| Crystal | System | Method | Remark | ⁶⁷Zn C_Q [MHz] |
|---|---|---|---|---|
| amorphous Ga-Zn oxide (Ga:Zn = 1:2) | Zn atom (bonded to 4 O; 2.41 Å from the defect) at an O vacancy holding one H (charge +1; as H on metal; the missing O was bonded to 1 Ga and 3 Zn; nearest metals Zn at 1.8 Å, Zn at 1.9 Å, Zn at 2.8 Å, Ga at 3.0 Å and Zn at 3.2 Å) | LAK on r²SCAN geometries | such values missed their lab check; a learned potential made the glass; includes a lasting rearrangement of the glass | 43.5 |